Calculated properties

dissociative electron ionisation of an isolated SiH2FCl molecule into SiH2F⁺, atomic chlorine and 2 outgoing electrons; B2GP-PLYP-D3(BJ)//ωB97X-D3(BJ) (remark: not checked against measurements); thermochemical threshold energy at 0 K: 12.85 eV
the gas-phase dissociative ionization e⁻ + LaH2(OH) → LaH2 + OH⁺ + 2 e⁻; B2GP-PLYP-D3(BJ)//ωB97X-D3(BJ) (remark: not checked against measurements); thermochemical threshold energy at 0 K: 18.34 eV
capture of a free electron by vapor-phase SiF(NH2) with dissociation to SiF⁻ + NH2; r2SCAN-D4//ωB97X-D3(BJ) (remark: not checked against measurements); thermochemical threshold energy at 0 K: 3.44 eV
gas-phase dissociative ionization e⁻ + Si(OH)3(OMe) → Si(OH)2(OMe)⁺ + OH + 2 e⁻; PBE0-D3(BJ)//ωB97X-D3(BJ) (remark: not checked against measurements); thermochemical threshold energy at 0 K: 12.20 eV
dissociative electron attachment to gas-phase CoHF yielding F⁻ and CoH; PBE0-D3(BJ)//ωB97X-D3(BJ) (remark: not checked against measurements); thermochemical threshold energy at 0 K: 1.71 eV
gas-phase dissociative ionization e⁻ + SrCp → Sr⁺ + Cp + 2 e⁻; ωB97M-V//ωB97X-D3(BJ) (remark: not checked against measurements); thermochemical threshold energy at 0 K: 8.63 eV
gas-phase dissociative ionization e⁻ + VO(OMe) → V(OMe)⁺ + O + 2 e⁻; CCSD(T)//ωB97X-D3(BJ) (remark: not checked against measurements; some of this molecule's thresholds have a large triples correction); thermochemical threshold energy at 0 K: 13.08 eV
the gas-phase ion-pair formation e⁻ + Nb(NtBu)H3 → NbH3⁻ + NtBu⁺ (rearranged) + e⁻; ωB97M-V//ωB97X-D3(BJ) (remark: not checked against measurements; unsure, as CCSD(T) disagrees; the double hybrid and the other functionals disagree); thermochemical threshold energy at 0 K: 10.45 eV